compound	symmetry	case	theory	result
4H-carborundum	-	Re incorporated on the Si sublattice, Si_k site, net magnetic moment 2 μB when the charge is +1 and 1 μB when it is 0	DFT-HSE06	mass-weighted displacement ΔQ between the charge states (+1/0) 1.37 amu^½ Å; largest displacement of an atom between the charge states (+1/0) 0.09 Å
beta-trisilicon tetranitride	-	native Si interstitial, total magnetic moment 1 μB for q = -1 and 0 μB for q = -2	DFT-r2SCAN	mass-weighted displacement ΔQ between the charge states (-1/-2) 4.41 amu^½ Å; largest displacement of an atom between the charge states (-1/-2) 0.40 Å
alpha-quartz silicon(IV) oxide	#154	Mg–H defect pair (Mg_Si–H_i), total magnetic moment 1 μB for q = 0 and 0 μB for q = -1	DD-r2SCAN	mass-weighted displacement ΔQ between the charge states (0/-1) 3.79 amu^½ Å; largest displacement of an atom between the charge states (0/-1) 0.60 Å
elemental silicon-I	-	Sb–N defect pair (Sb_Si–N_i), total magnetic moment 0 μB for q = +2 and 1 μB for q = +1	DFT-HSE06	mass-weighted displacement ΔQ between the charge states (+2/+1) 1.84 amu^½ Å; largest displacement of an atom between the charge states (+2/+1) 0.31 Å